Compound	Symmetry	Case	measured	Theory	Remark	Result
hexagonal Ti7V	P-6m2	-1% biaxial strain in the (0001) plane	-	GFN1-xTB (tight binding)	-	energy relative to the unstrained cell 2.267 meV/atom; mean in-plane stress, positive in tension -2.853 GPa
tetragonal ZrMg	P4/mmm	on the lattice of PdMg	-	WC	-	lowest optical phonon at the zone centre (negative if imaginary) 377.9 cm⁻¹
trigonal CdZnS2	P3m1	-	-	HSE06	-	calculated smallest direct gap 2.594 eV
B2 CoFe	-	-	ordered moment = 2.9 μB (for Fe, ordered alloy, neutron diffraction and magnetometer)	r²SCAN	-	density of states within about 0.2 eV of the Fermi level 0.359 states/eV per atom; mean Fermi velocity 5.765 10⁵ m/s; spin polarisation near the Fermi level -22.59 %; largest spin moment on one atom 3.053 μB
PtTe2 (platinum ditelluride)	-	sheet	-	PBEsol	-	electron affinity 4.1 eV
tetragonal BaCdAsF	P4/nmm	on the lattice of BaCdSbF	-	r²SCAN	-	hole mass (harmonic mean over directions) 0.435 m_e
monoclinic Si4C	C2/m	at 6 GPa	-	PBEsol	-	lattice constant a 11.56 Å; lattice constant b 3.514 Å; lattice constant c 8.600 Å; density 2.705 g/cm³; mean distance to the nearest neighbour 2.036 Å; shortest distance from C to its first shell of neighbours 1.868 Å
MoS2	-	sheet	-	PW91	without LO-TO splitting	highest zone-center phonon 456 cm⁻¹
GeCrTe3	-	sheet	-	HSEsol	-	magnetic moment 0.6 μB per atom
monoclinic HfZrTa3NbC6	Cm	+2.25% uniaxial strain along [001]	-	r²SCAN	-	density of states within about 0.4 eV of the Fermi level 0.290 states/eV per atom; energy relative to the unstrained cell 8.709 meV/atom; uniaxial stress, positive in tension 10.61 GPa
monoclinic HfTa2Nb3C6	Cm	-	-	PBE	-	density of states within about 0.4 eV of the Fermi level 0.319 states/eV per atom
cubic K2SiF6	Fm-3m	+3% uniaxial strain along [111]	-	PBEsol	-	energy relative to the unstrained cell 1.060 meV/atom; uniaxial stress, positive in tension 0.784 GPa
monoclinic HgZn7SeTe7	Pm	+2% uniaxial strain along [001], other dimensions held	-	r²SCAN	-	electron effective mass 0.11 electron masses
orthorhombic Zn2SnO4 (zinc orthostannate)	Pbam	-	-	LAK	doubtful	hole mass (harmonic mean over directions) 2.346 m_e
tetragonal ThOSe (thorium oxyselenide)	P4/nmm	on the lattice of ThOTe	-	SevenNet-l3i5 (machine-learned potential)	-	elastic constant C11 130.1 GPa; elastic constant C12 46.63 GPa; elastic constant C13 11.03 GPa; elastic constant C33 -46.82 GPa; elastic constant C44 26.26 GPa
orthorhombic TlCoZrF7	Cmcm	-	-	r²SCAN	-	calculated gap between filled and empty bands at the mesh's k-points, which can be wider than the band gap (0 if under 0.1 eV) 1.64 eV